With r2SCAN meta-GGA, we obtain for a Ti atom (bonded to 5 N at 2.06 to 2.12 Å; 2.2 Å from the defect's centre; 2.1 Å into the electrode from the electrode's outer plane) at an N vacancy (4.2 Å into the electrode from the electrode's outer plane) in a stack of monoclinic HfO2(010) between TiN(001) electrodes (remark: one small model of the interface; the stack has a lower, rebuilt form) a ground-state net Bader charge on the titanium atom of 1.56 e.
With r2SCAN on r2SCAN+rVV10 geometries, we obtain for a surface Ti atom (bonded to 8 Si, and to P of the adsorbate; level with the adsorbate-free surface's top heavy atom) beside reacted PCl3 (split into P (on Si and Ti) and 3 × Cl (on Ti)) on bare C54-TiSi2(001) (coverage 0.64 per nm²) (remark: the thin slab distorts; the surface is metastable, as it has a lower form; other products may be lower) a net Bader charge of the titanium atom in the ground state of 1.28 e and a Bader charge of Ti with the core hole (hole charge included) of 0.88 e.
Calculations on a surface Ti atom (bonded to 4 O, and to O of the adsorbate; 1.6 Å below the adsorbate-free surface's top heavy atom) beside intact adsorbed butanal on OH-terminated anatase TiO$_{2}$(001) (4.7 terminal OH nm⁻²) (surface coverage 0.78 nm⁻²) with r2SCAN on r2SCAN+rVV10 geometries (remark: the real surface's full reconstruction is left out; at best metastable, as a reacted form is lower; a bond of the surface opens) yield a net Bader charge of the titanium atom in the ground state of 2.28 e and a Bader charge of Ti with the core hole (hole charge included) of 2.08 e.